Simulation summary

With GGA-PBE, we obtain for Ti3HfCN3 in R3m a lattice constant a of 3.084 Å and a lattice constant c of 30.05 Å. Calculations on the (110) surface of chalcopyrite ZnGeP2 in I-42d (5.8 Å film) with GGA-PBE yield a mean distance to the nearest neighbour of 2.316 Å, a distance between the film's outermost nuclei of 4.495 Å and a shortest distance between two atoms of 2.238 Å. Calculations on Bi2Sb2SeTe5 in C2/m with HSE06@PBE yield a calculated smallest direct gap of 0.407 eV. With MACE-MPA-0 (machine-learned potential), we obtain for the (11-20) SbAs surface in R3m (d_slab = 14.2 Å) a surface energy of 0.48 J/m².